Within r2SCAN meta-GGA, an As dangling bond (backed by one As, one Ga and one In) with added OH near the interface of Al2O3 on As-terminated In0.5Ga0.5As(001) (top interface Al₂O₃/In₀.₅Ga₀.₅As(001) with As termination, no. 1, 0.9 Å on the In₀.₅Ga₀.₅As side) (remark: one site in one model; the site was built around H, so may be tight; a lower structure may be missing; the passivant doesn't stay bonded at the defect; the defect moves or rebonds away from this site; not checked against measurements) is found to have a passivation reaction energy (negative if exothermic) exchanging atoms with O2 molecules and H2 molecules (Fermi level at mid-gap of In0.5Ga0.5As) of -3.49 eV and a passivation reaction energy (negative if exothermic) from H2O, releasing 1/2 H2 (Fermi level at mid-gap of In0.5Ga0.5As) of -1.00 eV.
Within HISS, a Ge dangling bond (backed by three Ge) with added OH near the interface of Al2O3 on Ge(001) (0.5 Å from the bottom Al₂O₃/Ge(001) interface (interface 2), on the Ge side) (remark: one site in one model; the site was built around H, so may be tight; a lower structure may be missing; not checked against measurements) is found to have a passivation reaction energy (negative if exothermic) exchanging atoms with O2 molecules and H2 molecules (Fermi level at mid-gap of Ge) of -3.28 eV and a H₂O passivation energy E_pass with 1/2 H₂ evolved (EF = Ev + Eg/2 of Ge, exothermic if negative) of -0.52 eV.
Within HISS, a Si dangling bond (backed by three O) with added OH near the interface of SiO2 on Si(110) (4.3 Å from interface 2 on the amorphous SiO₂ side) (remark: one site in one model; the site was built around H, so may be tight; a lower structure may be missing; not checked against measurements) is found to have a passivation reaction energy (negative if exothermic) exchanging atoms with O2 molecules and H2 molecules (Fermi level at mid-gap of Si) of -5.47 eV and a H₂O passivation energy E_pass with 1/2 H₂ evolved (EF = Ev + Eg/2 of Si, exothermic if negative) of -2.72 eV.
a Si dangling bond (backed by three O) with added OH near the interface of SiO2 on Si0.75Ge0.25(110) strained to Si (4.3 Å from interface 2 on the amorphous SiO₂ side) was studied in r2SCAN meta-GGA (remark: one site in one model; the site was built around H, so may be tight; a lower structure may be missing; not checked against measurements), where its passivation reaction energy (negative if exothermic) exchanging atoms with O2 molecules and H2 molecules (Fermi level at mid-gap of Si0.75Ge0.25) equals -5.55 eV and its passivation reaction energy (negative if exothermic) from H2O, releasing 1/2 H2 (Fermi level at mid-gap of Si0.75Ge0.25) equals -3.07 eV.
a Ge dangling bond (backed by two Ge and one O) with added OH near the interface of HfO2 on Ge(001) (0.3 Å into the Ge from interface 2, the lower (001) face of Ge against HfO2) was studied in r2SCAN meta-GGA (remark: one site in one model; the site was built around H, so may be tight; a lower structure may be missing; the passivant also bonds to other atoms; includes a wider rearrangement of the stack; not checked against measurements), where its passivation reaction energy (negative if exothermic) exchanging atoms with O2 molecules and H2 molecules (Fermi level at mid-gap of Ge) equals -3.32 eV and its H₂O passivation energy E_pass with 1/2 H₂ evolved (EF = Ev + Eg/2 of Ge, exothermic if negative) equals -0.84 eV.